DFT results

According to r2SCAN, Zn-site vanadium (site 2 of 3) in Zn3Mo2O9 (P2_1/m) (1/6 substitution) has a cell length a of 7.777 Å, a b-axis lattice constant of 7.066 Å, a cell parameter along the c axis of 8.560 Å, a ⟨d_NN⟩ (dopant site, 5-fold coordination) of 2.012 Å and an atomic volume change ΔΩ/Ω_0 of 0.910 %.

At the HSE06 level, titanium orthosilicate (F-43m) shows a cell length a of 7.869 Å.

According to r2SCAN, Mg3YCu8 (Cm) has a cell length a of 8.629 Å, a b-axis lattice constant of 4.982 Å and a cell parameter along the c axis of 8.701 Å.

According to r2SCAN, Y3Se2 (R-3m) has a cell length a of 3.945 Å, a cell parameter along the c axis of 29.68 Å, a ρ_calc of 5.289 g/cm³, a mean distance to the closest neighbouring atom of 2.881 Å and a min. internuclear distance of 2.854 Å.

According to PBEsol, Cl-site Br (Br_Cl) in Rb2MnHgCl6 (I4/mmm) (1/18 substitution) (remark: not the ground state) has a cell length a of 7.259 Å, a cell parameter along the c axis of 10.21 Å, a ⟨d_NN⟩ (dopant site, 2-fold coordination) of 2.647 Å and an atomic volume change ΔΩ/Ω_0 of 1.201 %.

According to r2SCAN, TaNb2WP4 (Pmm2) has a cell length a of 3.301 Å, a b-axis lattice constant of 3.320 Å and a cell parameter along the c axis of 11.30 Å.

According to r2SCAN, a sheet of V2CdBr6 has a cell length a of 3.876 Å, a b-axis lattice constant of 20.25 Å and a thickness d from the bottommost to the topmost atom of 3.086 Å.

According to r2SCAN, Ca3La2 (R-3m) has a cell length a of 3.842 Å and a cell parameter along the c axis of 48.00 Å.

According to r2SCAN, Co substituting for Ni in Mo2RuNi (P4/mmm) (1 in 8) has a cell length a of 3.792 Å, a cell parameter along the c axis of 3.810 Å, a ⟨d_NN⟩ (dopant site, 12-fold coordination) of 2.679 Å and an atomic volume change ΔΩ/Ω_0 of -0.068 %.

At the HSE06 level, Sn-site Pb (Pb_Sn) in Sr4SnO6 (R-3c) (1/4 substitution) shows a cell length a of 9.930 Å, a cell parameter along the c axis of 12.04 Å, a ⟨d_NN⟩ (dopant site, 6-fold coordination) of 2.183 Å and an atomic volume change ΔΩ/Ω_0 of 0.918 %.

At the r2SCAN level, Mg-site Li (Li_Mg) (site 3 of 5) in Mg15Sc (P-6m2) (1/45 substitution) shows a cell length a of 6.400 Å, a cell parameter along the c axis of 10.24 Å, a ⟨d_NN⟩ (dopant site, 12-fold coordination) of 3.156 Å and an atomic volume change ΔΩ/Ω_0 of -0.228 %.

At the r2SCAN level, P-site Si (Si_P) in Cs2PSe5 (P-1) (1/4 substitution) shows a cell length a of 7.470 Å, a b-axis lattice constant of 7.613 Å, a cell parameter along the c axis of 10.34 Å, a ⟨d_NN⟩ (dopant site, 4-fold coordination) of 2.276 Å and an atomic volume change ΔΩ/Ω_0 of -0.397 %.

At the r2SCAN level, Ba2Pt3ZnSi4 (C222) shows a cell length a of 6.229 Å, a b-axis lattice constant of 6.235 Å and a cell parameter along the c axis of 10.17 Å.

According to HSE06, Ba2Ga4PSe7 (P2) (widely separated impurity pair) has a cell length a of 6.313 Å, a b-axis lattice constant of 23.05 Å, a cell parameter along the c axis of 6.471 Å and a shortest P–P distance of 6.564 Å.

According to r2SCAN, Ba-site Sr (Sr_Ba) in Ba2Ti5O9 (P4/mmm) (1/4 substitution) has a cell length a of 3.991 Å, a cell parameter along the c axis of 12.21 Å, a ⟨d_NN⟩ (dopant site, 12-fold coordination) of 2.815 Å and an atomic volume change ΔΩ/Ω_0 of -0.980 %.

At the r2SCAN level, BaSiTe3 (P-1) shows a cell length a of 5.793 Å, a b-axis lattice constant of 8.086 Å, a cell parameter along the c axis of 8.221 Å, a ρ_calc of 4.844 g/cm³, a mean distance to the closest neighbouring atom of 2.708 Å and a min. internuclear distance of 2.476 Å.